Calculated properties

Compound  Symmetry  Theory  Magnetic moment [μB per atom]
hexagonal AsVSe4  P-6m2, #187  r²SCAN+rVV10  0.17